Q: What does DFT (LDA) give for Se replacing N (site 2 of 2) in beta-Si3N4 (1 of 16 replaced) (remark: doubtful: it includes the strain energy of another functional's geometry)?
A: The substitution energy is 7.44 eV.

Task: estimate the rev-vdW-DF2 result for Se replacing Br in CrAsBr (space group #156) (1 of 9 replaced).
Answer: substitution energy 0.65 eV